{"compound": "rhombohedral Zr3SeS5", "space_group": "R3", "system": "-0.5% biaxial strain in the (0001) plane", "method": "PET-OMAD-S+D3(BJ) (machine-learned potential)", "remark": "without LO-TO splitting", "top zone-centre optical mode [cm-1]": 340}